First-principles data

HSE06 predicts that Ba₂AlInSn₂H₂ (Pm) has a calculated electronic band gap of 0.90 eV.

HSE06 gives the (010) surface plane of Zr₆FeCo₅ (Cmmm) (thickness t = 13.3 Å) a calculated electronic band gap of 0.00 eV.

HISS predicts that Rb₂LiCrBr₆ (P3̄m1) has a calculated electronic band gap of 3.53 eV.

HSE12s predicts that the (10-10) surface of CsKNaP (P-3m1) (9.0 Å film) has a calculated electronic band gap of 0.41 eV.

HSE06 gives the (110) surface plane of Nb₈Pt (I4/mmm) (thickness t = 13.7 Å) a calculated electronic band gap of 0.00 eV.

PBEsol predicts that CaBiO₂Br (P2₁/m) has a calculated electronic band gap of 3.16 eV.

v2-sregTM gives Hf₂Zr₂NbN₅ (Imm2) a calculated electronic band gap of 0.00 eV.

HSE06 predicts that the (100) surface plane of RhPd₅ (Cmmm) (thickness t = 7.7 Å) has a calculated electronic band gap of 0.00 eV.

vdW-DF-C09 predicts that a sheet of Bi2PoSe2 (R3m) (1 layer) has a calculated electronic band gap of 0.86 eV.

HSE06 predicts that Ta₂Pd₁₈In₃Ga (I4/mmm) has a calculated electronic band gap of 0.00 eV.

MN12-SX predicts that InAlTe3 (Cmc21) has a calculated electronic band gap of 0.90 eV.

HSE06 predicts that the (110) surface of MnFe3Ni (I4mm) (3.9 Å film) has a calculated electronic band gap of 0.00 eV.

HSE06 predicts that a sheet of W₂SeTe₃ (Cm) (number of layers: 1) has a calculated electronic band gap of 1.60 eV.

HISS predicts that a sheet of TiTe₅ (Cmcm) (2 layers thick) has a calculated electronic band gap of 0.00 eV.

HISS predicts that the (010) surface plane of NiV₂Se₄ (C2/m) (thickness t = 6.7 Å) has a calculated electronic band gap of 0.00 eV.

HSE03 gives β-hafnium molybdate (C2/c) a calculated electronic band gap of 4.13 eV.

HSEsol gives the (010) surface plane of Hf₅TaC₆ (C2/m) (thickness t = 9.7 Å) a calculated electronic band gap of 0.00 eV.

HSE06 predicts that Zr6CO2 (P-31m) has a calculated electronic band gap of 0.00 eV.

PBEsol predicts that the (100) surface plane of NbPt₆Ni₂ (C2/m) (thickness t = 5.5 Å) has a calculated electronic band gap of 0.00 eV.

PBEsol gives Nb₂Mo₂WAl (Cm) a calculated electronic band gap of 0.00 eV.

PBEsol+DMFT gives L21 TiMn₂Ge a calculated electronic band gap of 0.00 eV.

HSE06 gives the (10-11) surface of Ni (R-3m) (10.5 Å film) a calculated electronic band gap of 0.00 eV. Experiment gives bulk Ni (phase not stated) a band gap of 0 eV (a metal, no gap).

HSE12 gives the (100) surface plane of LaSnSe (P4/nmm) (thickness t = 4.2 Å) (remark: doubtful) a calculated electronic band gap of 0.77 eV.

r²SCAN predicts that the (110) surface plane of Ti₃Cu (P4/mmm) (thickness t = 8.1 Å) has a calculated electronic band gap of 0.00 eV.